crystal	functional	remark	binding energy (at its deepest site, against the free atom, positive if bound) [eV]	energy relative to bulk V (at its deepest site) [eV]	energy relative to an adatom on the pristine sheet (at its deepest site) [eV]
one V atom on free-standing monolayer 1T-TiS2 with two S vacancies, one in each face and as close as they can be	r2SCAN+rVV10	this method missed its lab check; the empty opening is metastable; a lower state that displaces an atom of the sheet isn't counted	4.36	0.55	0.34